[PBEsol ΔSCF on r2SCAN+rVV10 geometries] hydroxylated monoclinic ZrO2(-111), with 4.5 bridging OH per nm², surface Zr atom (bonded to 6 O, and to O of the adsorbate; 1.7 Å below the adsorbate-free surface's top heavy atom) beside reacted BuPO3H2 (split into C4H10O3P (on Zr) and H (on O)), coverage 0.75 per nm² (remark: its lab check passed, but had no case like this; other products may be lower; less sure for a transition metal in a compound): binding energy offset of the zirconium 3d5/2 photoemission peak from the substrate's own peak = 0.10 eV